Simulation summary

Q: What does LAK on r2SCAN geometries give for cubic SrTiO3 (Pm-3m) with Ce on 6.25% of the Sr sites (1.0×10²¹ cm⁻³) (periodic array of neutral dopants, at the undoped r2SCAN lattice, no spin-orbit coupling) (remark: not checked against measurements; forms that distort the whole host were lower; one dopant per cell can't show mixed charge states)?
A: The n/ND is 1.

Q: What does LAK on r2SCAN geometries give for substitutionally Mo-doped Zn2SnO4 (P4122) (12.5% of Zn sites, 3.1×10²¹ cm⁻³) (r2SCAN cell dimensions of the dopant-free crystal, periodic neutral dopants on 6-coordinate sites with O ligands, spin-orbit effects excluded) (remark: not checked against measurements; one dopant per cell can't show mixed charge states)?
A: The n/ND is 1.

Task: estimate the TASK on r2SCAN geometries result for Si-doped InN (P63mc, 6.25% of In sites substituted, 2.0×10²¹ cm⁻³) (periodic neutral impurities, r2SCAN lattice of the undoped host, spin-orbit coupling neglected) (remark: not checked against measurements).
Answer: n/ND 1

Q: What does r2SCAN give for ZnTe (F-43m) with Al on 1.56% of the Zn sites (2.8×10²⁰ cm⁻³) (periodic array of neutral dopants, at the undoped r2SCAN+rVV10 lattice, no spin-orbit coupling) (remark: not checked against measurements)?
A: The n/ND is 1.

Task: estimate the TASK on r2SCAN geometries result for substitutionally Ti-doped Zn2SnO4 (P4122) (12.5% of Zn sites, 3.1×10²¹ cm⁻³) (r2SCAN cell dimensions of the dopant-free crystal, periodic neutral dopants on 6-coordinate sites with O ligands, spin-orbit effects excluded) (remark: not checked against measurements; one dopant per cell can't show mixed charge states; dopant states pin the Fermi level, so the carrier count is an estimate).
Answer: n/ND 0.70

Task: estimate the TASK on r2SCAN geometries result for SiC (polytype 3C, space group F-43m, dopant Se, C-site dopant occupancy 6.25%, concentration 3.0×10²¹ cm⁻³) (periodic neutral impurities, r2SCAN lattice of the undoped host, spin-orbit coupling neglected) (remark: not checked against measurements).
Answer: n/ND 2

Q: What does TASK on r2SCAN geometries give for ZnO (space group P63mc) with 2.08% Ce occupancy of the Zn sites (8.8×10²⁰ Ce atoms per cm³) (supercell with periodic neutral dopants, lattice constants from r2SCAN for the undoped host, m site, no spin-orbit) (remark: not checked against measurements; another form is close in energy, and other methods may prefer it; the relaxation didn't fully converge; one dopant per cell can't show mixed charge states)?
A: The n/ND is 1.

Q: What does TASK on r2SCAN geometries give for β-Ga2O3 (C2/m) containing Nb_Ga defects at 6.3×10²⁰ cm⁻³ (1.67% of all Ga sites) (periodic neutral impurity centers of C1h symmetry, 6 O in the first coordination shell, pristine r2SCAN lattice vectors, non-SOC calculation) (remark: not checked against measurements; one dopant per cell can't show mixed charge states; dopant states pin the Fermi level, so the carrier count is an estimate)?
A: The n/ND is 0.48.

Q: What does TASK on r2SCAN geometries give for β-Ga2O3 (C2/m) with Ta on 2.5% of the Ga sites (9.5×10²⁰ cm⁻³) (periodic array of neutral dopants, site beside 6 O, at the undoped r2SCAN lattice, site symmetry m, no spin-orbit coupling) (remark: not checked against measurements; one dopant per cell can't show mixed charge states)?
A: The n/ND is 1.

Q: What does TASK on r2SCAN geometries give for Se_N-doped cubic BN (F-43m) at 6.25% N-site occupancy (5.3×10^21 cm^-3) (periodic neutral impurities, r2SCAN lattice of the undoped host, spin-orbit coupling neglected) (remark: not checked against measurements)?
A: The n/ND is 1.

Q: What does TASK on r2SCAN geometries give for O_N-doped cubic BN (F-43m) at 3.12% N-site occupancy (2.7×10^21 cm^-3) (periodic neutral impurities, r2SCAN lattice of the undoped host, spin-orbit coupling neglected) (remark: not checked against measurements)?
A: The n/ND is 1.

Task: estimate the TASK on r2SCAN geometries result for GaAlAs2 (space group P-4m2) in which Si replaces 3.12% of the Ga atoms (3.4×10²⁰ cm⁻³) (ordered alloy, periodically repeated neutral dopants, lattice constants fixed at the undoped r2SCAN values, no SOC) (remark: not checked against measurements).
Answer: n/ND 1

Task: estimate the TASK on r2SCAN geometries result for α-phase Ga2O3 (R-3c) where H occupies 1.04% of the O sites, dopant density 6.5 × 10²⁰ cm⁻³ (periodic neutral impurities, r2SCAN lattice of the undoped host, spin-orbit coupling neglected) (remark: not checked against measurements).
Answer: n/ND 1

Q: What does HSE06 on r2SCAN geometries give for Si-doped BP (F-43m, 6.7×10²⁰ cm⁻³, 1.56% of B sites substituted) (periodic neutral impurities, r2SCAN lattice of the undoped host, spin-orbit coupling neglected) (remark: not checked against measurements)?
A: The n/ND is 1 and the theoretical Eg (undoped host) is 1.963 eV.

Task: estimate the r2SCAN result for InAlP2 (P-4m2) with 6.25% of the P sites occupied by S (1.4×10²¹ cm⁻³) (ordered alloy, periodically repeated neutral dopants, lattice constants fixed at the undoped r2SCAN values, no SOC) (remark: not checked against measurements).
Answer: n/ND 1

Task: estimate the LAK on r2SCAN geometries result for wurtzite CdS (P63mc) with Br on 6.25% of the S sites (1.2×10²¹ cm⁻³) (periodic array of neutral dopants, at the undoped r2SCAN+rVV10 lattice, no spin-orbit coupling) (remark: not checked against measurements).
Answer: n/ND 1